First-principles data

H2 adsorbed on O-Ru(C$_{5}$H$_{5}$)*-bearing amorphous Ta$_{2}$O$_{5}$ (4.7 OH per nm²) from O-H* + Ru(C5H5)2 → O-Ru(C$_{5}$H$_{5}$)* + C5H6 (supercell area of 1.27 nm²) was studied in transition-state theory on rev-vdW-DF2//r2SCAN+rVV10 (remark: not checked against measurements; a bond of the adsorbed molecule is much longer than in the gas; one patch of a glass that a learned potential made; the reference surface relaxed to a lower form; the slab has a lower form), where its k$_{B}$ T² d ln k$_{des}$/dT for molecular desorption at 250 °C equals 0.28 eV, its log10 k$_{des}$ (k$_{des}$ in s⁻¹) for desorption of the intact molecule at 150 °C equals 12.1 and its log10 k$_{des}$ (k$_{des}$ in s⁻¹) for desorption of the intact molecule at 250 °C equals 12.8. Within transition-state theory on optB88-vdW//r2SCAN+rVV10, tetrakis(dimethylamido)hafnium adsorbed on a full inhibitor layer of butyltrihydroxysilane (bound by Si(nBu)(OH)3 + OH* → SiC4H11O3* + H2O; 4.2 per nm²) on amorphous HfO$_{2}$ film surface with an areal OH density of 6.7/nm² (supercell area of 1.19 nm²) (remark: not checked against measurements; one patch of a glass that a learned potential made; the reference layer relaxed to a lower form; with estimated vibrations) is found to have a k$_{B}$ T² d ln k$_{des}$/dT for molecular desorption at 250 °C of 0.89 eV, a log10 k$_{des}$ (k$_{des}$ in s⁻¹) for desorption of the intact molecule at 150 °C of 8.5, a log10 k$_{des}$ (k$_{des}$ in s⁻¹) for desorption of the intact molecule at 250 °C of 10.5 and a log10 k$_{des}$ (k$_{des}$ in s⁻¹) for desorption of the intact molecule at 350 °C of 11.9. Within transition-state theory on rev-vdW-DF2//r2SCAN+rVV10, HfCl4 adsorbed on a full inhibitor layer of aniline (bound by aniline → C6H6N* + ½ H2; 2.4 per nm²) on clean Ta(110) surface (supercell area of 1.23 nm²) (remark: not checked against measurements; with estimated vibrations) is found to have a k$_{B}$ T² d ln k$_{des}$/dT for molecular desorption at 250 °C of 0.71 eV, a log10 k$_{des}$ (k$_{des}$ in s⁻¹) for desorption of the intact molecule at 150 °C of 9.4, a log10 k$_{des}$ (k$_{des}$ in s⁻¹) for desorption of the intact molecule at 250 °C of 11.1 and a log10 k$_{des}$ (k$_{des}$ in s⁻¹) for desorption of the intact molecule at 350 °C of 12.2. Within transition-state theory on r2SCAN+rVV10, tricarbonyl(1,3-cyclohexadiene)ruthenium adsorbed on a full inhibitor layer of pyridine (bound by pyridine → C5H4N* + ½ H2; 4.7 per nm²), less one molecule per cell, on clean Cu(111) surface (supercell area of 1.48 nm²) (remark: not checked against measurements; with estimated vibrations) is found to have a k$_{B}$ T² d ln k$_{des}$/dT for molecular desorption at 250 °C of 0.56 eV, a log₁₀ of the Arrhenius prefactor for desorption of the intact molecule, in s⁻¹, at 250 °C of 18.1, a log10 k$_{des}$ (k$_{des}$ in s⁻¹) for desorption of the intact molecule at 150 °C of 11.4 and a log10 k$_{des}$ (k$_{des}$ in s⁻¹) for desorption of the intact molecule at 250 °C of 12.7.